First-principles data

When tetragonal V5Pd [P4/mmm, No. 123] ((001)-plane biaxial strain: +1.6%, cell clamped out of plane) is calculated with optB88-vdW, the computed E_gap is 0.00 eV. When MnPtAu2 [P4/mmm] is calculated with HSE06 hybrid DFT (remark: not the ground state), the computed E_gap is 0.00 eV. When orthorhombic Rb2FeO4 [Cmcm, No. 63] (ferromagnetically ordered) is calculated with DFT (PBEsol), the lattice constant a is 6.193 Å, the cell length b is 10.46 Å, the c-axis length is 8.442 Å, the D_calc is 3.532 g/cm3 and the average nearest-neighbor distance is 1.995 Å. When trigonal ZnMg5Se4Te2 [P3m1, No. 156] is calculated with EV93, the effective mass of electrons is 0.25 m_0.